Simulation summary

## Zn(C2H5) + H → Zn + C2H6 (all species adsorbed on Co(0001))
rev-vdW-DF2 results
remark: this method puts whole depositions too far uphill
ΔE_rxn (species adsorbed separately): -0.04 eV

## anatase (TiO2), Ir_Ti
HSE06 results
highest stable defect charge state: 4 e
lowest stable charge state: -1 e

## amorphous InGaZnO4 of low density (4.75 g/cm³), O atom (bonded to 1 In, 1 Ga and 1 Zn; 3.16 Å from the defect) at an O vacancy holding one H (charge -1; as H on metal; the missing O was bonded to 2 In and 1 Zn; nearest metals In at 2.1 Å, In at 2.1 Å, Zn at 2.2 Å, Zn at 2.7 Å and Zn at 3.6 Å)
r2SCAN results
remark: not checked against measurements; a learned potential made the glass; metals trap two of the electrons, and in HSE06 such forms are almost never as stable as charge +1; without the cell's charged background, about 0.2 eV higher per unit of positive charge; with the core hole its sign may differ
initial-state contribution to the O 1s binding energy shift from the average over O atoms in the defect-free film: 0.11 eV
initial-state oxygen 1s core-electron binding energy minus that of the same atom without the defect: -0.28 eV

## decomposition of surface-bound CH3NH to surface-bound CH2NH and hydrogen adatom on Ru(10-15)
r2SCAN+rVV10//rev-vdW-DF2 results
remark: not checked against measurements
ΔE_rxn (species adsorbed separately): -0.27 eV

## a free-standing (100) film of 3 cation layers cut from body-centred tetragonal (P42/mnm) AlN, indexed on a 5.3 × 5.3 × 3.1 Å cell, bare
r2SCAN+rVV10 results
remark: the same calculation in HSE06 missed its lab check; the k-mesh can miss a band edge
average bulk-referenced IP of the two surfaces: 6.11 eV

## wurtzite GaN, Ge_Ga-Vac_Ga complex, charge -2, atom: N with 3 Ga at 1.84 to 1.85 Å, 2.1 Å from the defect
HSE06 ΔSCF on r2SCAN geometries results
remark: such values missed their lab check
N 1s BE shift vs. pristine crystal: -2.24 eV

## the gas-phase dissociative electron attachment e⁻ + InHEt → InEt⁻ + H
ωB97M-V//ωB97X-D3(BJ) results
remark: not checked against measurements
thermochemical threshold E_th(0 K): 1.31 eV

## clean (110) facet of W, reaction Hf(NMe2)4 → C8H23HfN4* + H* (by C-H scission; Hf(NMe2)4 = tetrakis(dimethylamido)hafnium) at a full inhibitor layer of 1,2,4-triazole (bound by triazole → C2H3N3*; 2.7 per nm²), simulation cell cross-section 1.48 nm²
r2SCAN+rVV10 results
transition-state Bader charge of the reacting C atom: 0.58 e
transition-state Bader charge of the reacting H atom: -0.28 e

## bare β-Si3N4(10-10), surface N atom (bonded to 3 Si; 0.4 Å below the surface's top heavy atom; one of 12 alike)
PBEsol ΔSCF on r2SCAN+rVV10 geometries results
remark: its lab check passed, but had no case like this
N 1s ionization potential (IP, relative to vacuum, aligned to one experimental line): 404.07 eV
N 1s core-level shift with respect to the substrate line: 0.41 eV

## rutile TiO2 supercell (8 formula units) containing 1 oxygen vacancy and 2 Sc substituting for Ti, (110)-oriented film constrained to the SnO2 lattice, most stable arrangement tested, Cm phase, ideal rutile frame with a ≤ b, single-domain state at fixed strain and 0 K
r2SCAN+rVV10 with PBEsol's Born charges and ε∞ results
remark: this method missed its lab check; for one orientation of the dopants; the cell is polar, so this may be a frozen ferroelectric's response; undoped rutile TiO2 comes out much too soft
effective dielectric constant perpendicular to the film plane over a ±1 MV/cm field range: 29.1
out-of-plane induced polarization at 1 MV/cm (stiffer sense): 2.32 μC cm⁻²
electrostatic energy density stored at 1 MV/cm in the dielectrically stiffer direction along the film normal: 1.13 J/cm³

## N2 adsorbed on Rh(111)
rev-vdW-DF2 results
ΔE_ZPE upon adsorption: 0.06 eV
Bader charge on the adsorbate (net): -0.17 e
ΔΦ upon adsorption (1 adsorbate per 1.01 nm²): 0.02 eV
highest-frequency harmonic mode of the adsorbate: 2161 cm-1

## hydroxylated m-HfO2(-111) with terminal and bridging OH coverages of 2.3 and 2.3 nm⁻², surface O atom (bonded to 3 Hf, and to Si of the adsorbate; 1.1 Å below the adsorbate-free surface's top heavy atom) beside the adsorbed product of the step O-H* + SiCl4 → O-SiCl3* + HCl, at a coverage of 0.76/nm²
HSE06 ΔSCF on r2SCAN+rVV10 geometries results
remark: its lab check passed, but had no case like this; the product may have lower forms
O 1s XPS peak position on a binding-energy scale zeroed at the adsorbate-free surface's vacuum level and calibrated with one measured line: 535.70 eV
O 1s core-level shift with respect to the substrate line: 0.50 eV

## Nb [Im-3m], r2SCAN structure
r2SCAN + Boltzmann transport with a constant mean free path results
remark: not checked against measurements
transverse orbital magnetoresistance ratio averaged over three axes for field times mean free path of 100 T nm: 0.18 %
transverse orbital magnetoresistance ratio averaged over three axes for field times mean free path of 1000 T nm: 9.2 %
ordinary (orbital) longitudinal magnetoresistance averaged over three axes at a field–mean-free-path product of 100 T nm: 0.086 %
ordinary (orbital) longitudinal magnetoresistance averaged over three axes at a field–mean-free-path product of 1000 T nm: 3.0 %

## ZnTe [F-43m], B on Te's site
r2SCAN+rVV10 with HSE06 band edges results
remark: spin-orbit coupling matters here, and is left out
(-/2-) charge transition level above the VBM: 1.02 eV
(-/2-) charge transition level below the CBM: 1.31 eV

## decomposition of surface-bound CH3NH to surface-bound CH2NH and hydrogen adatom on Mo(321)
rev-vdW-DF2 results
C–H distance in the transition state, breaking bond: 1.56 angstrom
ν‡ (magnitude of the imaginary frequency, fixed slab): 902 cm-1
transition-state net Bader charge of the adsorbate: -0.62 e
ZPE difference between transition state and initial state: -0.14 eV

## hydrogen interstitial defect in amorphous In-Ga-Zn oxide of metal composition In:Ga:Zn = 2:2:1, charge state -1, H forms a hydroxyl on an O with one Zn (2.01 Å) and two In neighbours (2.14, 2.54 Å), nearest other O 2.03 Å from H
r2SCAN results
remark: a learned potential made the glass; this method's wavenumbers just missed their lab check
harmonic O-H stretching frequency: 3437 cm-1
O-H bond length: 0.981 angstrom
net charge on H by Bader partitioning: 0.61 e

## SiI3CH3 adsorbed on Si-terminated tetragonal WSi2(112)
r2SCAN+rVV10//rev-vdW-DF2 results
remark: the same calculation in rev-vdW-DF2 missed its lab check
binding energy to the surface (negative if bound): -0.80 eV
ΔE_f [CH4(g)/SiH4(g)/HI(g)/H2(g) reference]: -2.83 eV

## cleavage of the WH–H bond in gas-phase WH2
PBE0-D3(BJ)//ωB97X-D3(BJ) results
remark: not checked against measurements
D_0: 2.76 eV

## CH3NH2 on Hf/N-terminated HfN(100)
r2SCAN+rVV10//rev-vdW-DF2 results
remark: the same calculation in rev-vdW-DF2 missed its lab check on binding energies; the program warned about an electronic state
Gibbs free energy change on adsorption (harmonic) at 200 °C and 10 Pa: -0.11 eV
Gibbs free energy change on adsorption (harmonic) at 300 °C and 10 Pa: 0.13 eV
Gibbs free energy change on adsorption (harmonic) at 400 °C and 10 Pa: 0.37 eV

## bare Cu(111), reaction HfCp(NMe2)3 → C11H22HfN3* + H* (by C-H scission; HfCp(NMe2)3 = (cyclopentadienyl)tris(dimethylamido)hafnium) at a full inhibitor layer of pyridine (bound by pyridine → C5H4N* + ½ H2; 4.7 per nm²), less one molecule per cell,, 1.48 nm² cell
rev-vdW-DF2//r2SCAN+rVV10 results
remark: not checked against measurements
ΔE_TS (vs. separated reactants): 0.89 eV
activation energy E_a referenced to the adsorbed state: 1.62 eV
ΔE_TS, inhibited minus uninhibited surface, each at its best site: 1.23 eV

## amorphous SiO2 after drying, with exposed, strained Si and a free OH coverage of 1.4 per nm², reaction PH2(tBu) → C4H10P* + H* (by P-H scission, with the H going to the surface's O, opening one of the surface's Si-O bonds; PH2(tBu) = (tert-butyl)phosphine), supercell area 1.45 nm², p_gas = 10 Pa
transition-state theory on rev-vdW-DF2//r2SCAN+rVV10 results
remark: this method missed its lab check on sticking probabilities; one patch of a glass that a learned potential made; the slab has a lower form
activation energy for reaction out of the adsorbed state from the Arrhenius equation at 250 °C: 0.86 eV
log10(k/s⁻¹) from the adsorbed state at 250 °C: 4.8
log10(k_rev/s⁻¹) at 250 °C: 4.0
log10 of the forward rate per site in s⁻¹ at 250 °C, ignoring the reverse reaction: 1.7

## complexation reaction [Cu(C3H4N2)(OH)] + C3H3N2⁻ → [Cu(C3H3N2)2]⁻ + H2O in water, ligand, in any protonation state: imidazole
LC-ωPBE-D3(BJ)/SMD//B3LYP-D4 with no outer waters results
remark: the same calculation in ωB97M-V/SMD missed its lab check; the method's mean absolute error on like measurements is 8.8 log units
log10 of the stability constant at 25 °C: 7.4

## near-interfacial H_i defect in an a-HfO2/a-SiO2 stack, 2.3 Å from interface 2 in a-SiO2, bonded to 1 O for q = +1 and to 1 Si for q = -1
TASK results
remark: one site in one model; not converged with the cell's size; its depth differs with its charge; the same calculation in HSE06 missed its lab check
Fermi level above the amorphous HfO2 VBM at which charge states +1 and -1 have equal formation energy: 2.99 eV

## gas-phase reaction Fe(CO)4(OH2) → Fe(CO)4 + H2O
a collision-limit estimate on r2SCAN-D4//PBE0-D3(BJ) results
remark: not checked against measurements; a ground state's spin is unsure
log₁₀ of the upper-bound high-pressure-limit rate coefficient in s⁻¹ at 200 °C: 12.4

## the aqueous conversion of [Fe(C4H5NO4)(H2O)3]⁺ (octahedral, sextet, ligand bound by 1 amine N and 2 carboxyl O) to [Fe(C4H5NO4)(H2O)4]⁺ (capped trigonal prismatic, sextet, ligand bound by 1 amine N and 2 carboxyl O), balanced by liquid water; ligand, in any protonation state: iminodiacetate
r2SCAN-D4/SMD//B3LYP-D4 with no outer waters results
remark: not checked against measurements
standard Gibbs energy change (ΔG°, 25 °C): 16.8 kJ/mol

## pair of bare Ru(0001) and, as its reference, amorphous Al2O3 with 7.2 OH/nm², initial uptake of isopropoxodimethylaluminium after the inhibitor acetic acid (100 Pa; a layer with a one-molecule gap in each cell wherever it stays), precursor pressure of 10 Pa
transition-state theory on optB88-vdW//r2SCAN+rVV10 (no better than guessing on published processes) results
remark: r2SCAN+rVV10 missed its lab check on sticking probabilities; first steps on ideal surfaces, not a film's selectivity; one patch of a glass that a learned potential made; the slab has a lower form; this approach missed its lab check on selectivity; uptake on Al2O3 may be too low; uptake on Ru(0001) may be too low
orders of magnitude by which uptake on Ru(0001) is faster than on Al2O3 at 250 °C: 4.3

## an isolated pair of neutral Ta and Os atoms, lowest electronic state found, positive if the Os end is positive
scalar-relativistic r2SCAN results
permanent dipole moment (PDM) at R = 0.45 Å: -1.15 D
permanent dipole moment (PDM) at R = 0.5 Å: -1.23 D
permanent dipole moment (PDM) at R = 0.6 Å: -1.40 D
permanent dipole moment (PDM) at R = 0.7 Å: -5.15 D
permanent dipole moment (PDM) at R = 0.8 Å: -3.15 D
permanent dipole moment (PDM) at R = 0.9 Å: -2.75 D

## wurtzite AlN with In on 16.7% of the cation sites, (0001) film at +2% biaxial strain, one quasi-random Al40In8N48 cell, uniform polarization reversal through the layered hexagonal structure
PBEsol results
remark: the same calculation in r2SCAN+rVV10 missed its lab check; real films switch at far lower fields
intrinsic E_c from the steepest slope of the path (forward): 29.4 MV/cm
intrinsic coercive field from the maximum slope of the switching path, backward: 29.2 MV/cm

## neutral Mg atom interacting with a neutral Rb atom in vacuum, lowest electronic state found, positive when Rb carries the partial positive charge
scalar-relativistic r2SCAN results
permanent dipole moment (PDM) at R = 0.2 Å: -0.03 D
permanent dipole moment (PDM) at R = 0.25 Å: 2.26 D
permanent dipole moment (PDM) at R = 0.3 Å: 2.66 D
permanent dipole moment (PDM) at R = 0.35 Å: 3.05 D
permanent dipole moment (PDM) at R = 0.4 Å: 3.36 D
permanent dipole moment (PDM) at R = 0.45 Å: 3.41 D

## PClBr + Cl⁻ channel of DEA to gaseous PCl2Br
PBE0-D3(BJ)//ωB97X-D3(BJ) results
remark: not checked against measurements
thermochemical threshold E_th(0 K): -0.31 eV

## NiAl [Pm-3m], Hf_Ni, chemical potentials bounded by the elemental phases or spontaneous vacancy formation, competing compounds not considered
RPBE on r2SCAN geometries results
remark: not checked against measurements
E_sol(Hf), Ni-rich, μ_Hf = E_bulk(Hf): 2.58 eV
E_sol(Hf), Al-rich, μ_Hf = E_bulk(Hf): 1.54 eV

## monoclinic Ga2O3, As_O, 3-fold O site (bonded to 2 tetrahedral Ga), q = -1, off-site As, without phonon–carrier scattering, defect density 1e20 cm⁻³, orientational average
HSE06 (partly with r2SCAN force constants) + T-matrix and Boltzmann transport results
remark: the same calculation in r2SCAN missed its lab check on dopants that give free carriers
phonon thermal conductivity at room temperature with the defect's mass mismatch but unchanged force constants: 15.4 W/m-K